{"formula": "Ni2Li3", "sg": "R-3m", "xc": "PBEsol", "crystal density [g/cc]": 3.78, "decomposition energy (negative if stable) [meV atom⁻¹]": 65, "density of states at the Fermi level [per eV per atom]": 0.58}
{"formula": "ScCs6Sb3", "sg": "P2_1/m", "xc": "r2SCAN+rVV10", "crystal density [g/cc]": 4.36, "decomposition energy (negative if stable) [meV atom⁻¹]": 24, "E_coh [eV atom⁻¹]": 2.41}